DFT results

r2SCAN with HSE06 band edges run on MoO3 in Pna21, Cl on O's site, site 4a at 0.2 0.29 0.46, in the growth that favours it most (remark: further charges may be stable) finished: defect formation energy of the +1 charge state for EF at the valence band edge = -0.81 eV
r2SCAN+rVV10 with HSE06 band edges run on K2AuP in Cmcm, interstitial Au, in the growth that favours it most (remark: further charges may be stable) finished: defect formation energy with EF halfway between the VBM and CBM = 1.49 eV
r2SCAN+rVV10 run on (101) tetragonal Cs₄TlSbCl₁₂ surface in No. 141, terminated by Cl (out of SbCl₃), with half a layer of Cl, 2 Cs, TlCl₃ (out of TlCl₄) and Cs₂Cl₂ beneath, from the bulk band edges finished: electron affinity χ = 5.63 eV
r2SCAN with HSE06 band edges run on orthorhombic MgSiP₂ in No. 33, antisite magnesium on the silicon sublattice (remark: further charges may be stable) finished: transition level ε(−2/−1) measured from the VBM = 0.91 eV, transition level ε(−2/−1) measured down from the CBM = 1.64 eV
DFT-HSE06 run on (311̄) monoclinic Ca₂NiRuO₆ surface in No. 12, terminated by half a layer of O, with half a layer of O and O beneath, from the bulk band edges finished: ionization potential (IP) = 6.93 eV
r2SCAN with HSE06 band edges run on AgMg2InS4 in I-42m, Mg on Ag's site, in the growth that favours it most (remark: further charges may be stable) finished: defect formation energy of the +1 charge state for EF at the valence band edge = -1.32 eV, defect formation energy of the -1 charge state for EF at the valence band edge = 4.81 eV
r2SCAN+rVV10 run on (111̄) triclinic GaS₂ surface in No. 2, S-terminated, with Ga beneath finished: vertical relaxation of surface sulfur (negative towards the centre of the slab) = 0.40 Å
DFT-HSE06 run on zincblende GaSb, zinc–vacancy complex (Zn(Ga)–V(Ga)) finished: metastable transition level ε(−2/−1) measured from the VBM = 0.22 eV, metastable transition level ε(−2/−1) measured down from the CBM = 0.54 eV